- silver(I) sulfide (Pn-3m, no. 224): r2SCAN+rVV10 density 5.34 g/cm³, energy above competing phases 105 meV/atom, cohesive energy 3.14 eV/atom [observed: Ag2S (P21/c): cohesive energy 3.03 eV per atom (heats of formation); Ag2S (beta): density 7.32 g/cm³ (298 K)]
- AlV3O6F2 (Pmma, no. 51): r2SCAN+U volume 10.0 Å³ per atom
- In3S4 (Cmmm): DFT-r2SCAN formation energy -0.71 eV per atom
- IrSi2 (Fm-3m, no. 225): DFT-r2SCAN formation energy -0.53 eV per atom
- NaCdSb (Pnma): DFT-r2SCAN net magnetic moment 0.00 μB per atom
- Zr2O3S (Pcca, no. 54): DFT-r2SCAN volume 12.5 Å³ per atom
- alpha-copper(II) molybdate, temperature: 300: Boltzmann equation in the hybrid HSE06 mean width of the phonons, as a share of their frequency, in HSE06 at 300 K 4.4 %, share of the lattice thermal conductivity that is tunnelling between modes in HSE06 at 300 K 35 %
- Li4CuZnSnSb (R3m, no. 160), temperature: 300: Boltzmann equation in PET-MAD, on a structure that the potential relaxed and DFT didn't mean lattice thermal conductivity at 300 K by the Boltzmann equation in a learned potential 3.35 W/(m K), lattice thermal conductivity in its best direction at 300 K by the Boltzmann equation in a learned potential 3.38 W/(m K), lattice thermal conductivity in its worst direction at 300 K by the Boltzmann equation in a learned potential 3.33 W/(m K), ratio of the best direction's lattice thermal conductivity to the worst's at 300 K by the Boltzmann equation in a learned potential 1.01, mean lattice thermal conductivity with one isotope of each element at 300 K by the Boltzmann equation in a learned potential 3.41 W/(m K), mean width of the phonons, as a share of their frequency, at 300 K by the Boltzmann equation in a learned potential 2.65 %
- K8Bi3Ta5O24 (Pm-3m, no. 221), start: r²SCAN, carriers: electrons: G0W0@r2SCAN electron mass by G0W0, in the lightest direction 0.28 mₑ, electron mass by G0W0, in the heaviest direction 0.28 mₑ, assured density-of-states mass of the electrons by G0W0 0.44 mₑ, complexity factor of the electrons by G0W0 2, assured complexity factor of the electrons by G0W0 2
- BaMnAlF7 (C2/c): HSE06, on the structure from r2SCAN+U, of the electrons alone, at long wavelengths birefringence 0.005, refractive index 1.493
- Ni3PdZn4 (I4/mmm, no. 139): DFT-r2SCAN bulk modulus 168 GPa
- Zr2GeO6 (Pbcn, no. 60): r2SCAN, without spin-orbit coupling, averaged at 300 K, over all directions mean hole mass 2.29 mₑ